{"compound": "trigonal MgPbZn4Te6", "space_group": "P3m1", "method": "DFT (LDA)", "hole mass (harmonic mean over directions) [m_e]": 0.376}
{"compound": "monoclinic La4SnPTe2", "space_group": "P2/m", "method": "MACE-MPA-0 (machine-learned potential)", "energy of formation [eV per atom]": -1.4}
{"compound": "KHgTlCl6", "space_group": "P312", "method": "DFT-PBEsol", "energy of formation [eV per atom]": -1.0}
{"compound": "orthorhombic Fe5CoZn2", "space_group": "Pbam", "method": "DFT (r2SCAN)", "net moment [μB per atom]": 1.8}